When chalcopyrite ZnSiSb₂ is calculated with DFT-PBEsol, the volume is 27 Å³ per atom.